Computed values

Formula	Space group	Functional	Result
In$_{2}$SnS	No. 122	r²SCAN+rVV10	arithmetic mean of the phonon frequencies 137 cm^-1; θ$_{D}$ (from mean phonon frequency) 262 K; largest gap in the vibrational density of states (VDOS) 9 cm^-1; zero-point energy (ZPE) 25.4 meV atom⁻¹; constant-volume specific heat capacity at 298 K 0.250 J/g·K
SrAl$_{2}$Ge$_{2}$O$_{8}$	No. 147	r²SCAN	average vibrational frequency of the strontium atoms 121 cm^-1; average vibrational frequency of the aluminum atoms 489 cm^-1; average vibrational frequency of the germanium atoms 307 cm^-1; average vibrational frequency of the oxygen atoms 479 cm^-1
Ba2LaNbO6	R-3	r²SCAN	average vibrational frequency of the barium atoms 89 cm^-1; average vibrational frequency of the lanthanum atoms 144 cm^-1; average vibrational frequency of the niobium atoms 241 cm^-1; average vibrational frequency of the oxygen atoms 335 cm^-1
CaPd(BO$_{3}$)$_{2}$	No. 148	r²SCAN	average vibrational frequency of the calcium atoms 214 cm^-1; average vibrational frequency of the palladium atoms 271 cm^-1; average vibrational frequency of the boron atoms 879 cm^-1; average vibrational frequency of the oxygen atoms 522 cm^-1
NaGaCl$_{4}$	No. 19	r²SCAN+rVV10	average vibrational frequency of the sodium atoms 120 cm^-1; average vibrational frequency of the gallium atoms 196 cm^-1; average vibrational frequency of the chlorine atoms 171 cm^-1
Sm$_{3}$ReO$_{7}$	No. 38	r²SCAN	average vibrational frequency of the samarium atoms 138 cm^-1; average vibrational frequency of the rhenium atoms 189 cm^-1; average vibrational frequency of the oxygen atoms 413 cm^-1
Gd$_{2}$GeI$_{2}$	No. 164	r²SCAN+rVV10	arithmetic mean of the phonon frequencies 104 cm^-1; θ$_{D}$ (from mean phonon frequency) 200 K; largest gap in the vibrational density of states (VDOS) 0 cm^-1; zero-point energy (ZPE) 19.4 meV atom⁻¹; constant-volume specific heat capacity at 298 K 0.190 J/g·K
Zr$_{2}$FePtSb$_{2}$	No. 122	r²SCAN	average vibrational frequency of the zirconium atoms 182 cm^-1; average vibrational frequency of the iron atoms 223 cm^-1; average vibrational frequency of the platinum atoms 120 cm^-1; average vibrational frequency of the antimony atoms 152 cm^-1
K$_{2}$Y$_{4}$Cu$_{4}$Se$_{9}$	No. 12	r²SCAN	average vibrational frequency of the potassium atoms 111 cm^-1; average vibrational frequency of the yttrium atoms 139 cm^-1; average vibrational frequency of the copper atoms 107 cm^-1; average vibrational frequency of the selenium atoms 141 cm^-1
inverse spinel NiGa$_{2}$O$_{4}$	No. 74	r²SCAN+U	average vibrational frequency of the nickel atoms 251 cm^-1; average vibrational frequency of the gallium atoms 243 cm^-1; average vibrational frequency of the oxygen atoms 484 cm^-1
KTl$_{4}$I$_{5}$	No. 71	r²SCAN+rVV10	average vibrational frequency of the potassium atoms 107 cm^-1; average vibrational frequency of the thallium atoms 41 cm^-1; average vibrational frequency of the iodine atoms 56 cm^-1
scheelite-type SmVO$_{4}$	-	r²SCAN	average vibrational frequency of the samarium atoms 134 cm^-1; average vibrational frequency of the vanadium atoms 410 cm^-1; average vibrational frequency of the oxygen atoms 436 cm^-1
YTiGe	No. 139	r²SCAN	average vibrational frequency of the yttrium atoms 141 cm^-1; average vibrational frequency of the titanium atoms 192 cm^-1; average vibrational frequency of the germanium atoms 160 cm^-1
BaAg$_{2}$MnS$_{4}$	No. 23	r²SCAN	average vibrational frequency of the silver atoms 77 cm^-1; average vibrational frequency of the barium atoms 80 cm^-1; average vibrational frequency of the manganese atoms 192 cm^-1; average vibrational frequency of the sulfur atoms 199 cm^-1
ordered Hg$_{0.75}$Cd$_{0.25}$Te	No. 215	r²SCAN+rVV10	average vibrational frequency of the mercury atoms 58 cm^-1; average vibrational frequency of the cadmium atoms 94 cm^-1; average vibrational frequency of the tellurium atoms 109 cm^-1
Cs$_{3}$OCl	No. 62	r²SCAN+rVV10	average vibrational frequency of the cesium atoms 62 cm^-1; average vibrational frequency of the oxygen atoms 208 cm^-1; average vibrational frequency of the chlorine atoms 105 cm^-1